With PET-OMAD-S (machine-learned potential), we obtain for AgInC₄N₄ [P4̄3m, cubic] (at p = 1.5 GPa) a volume of 24 Å³ per atom.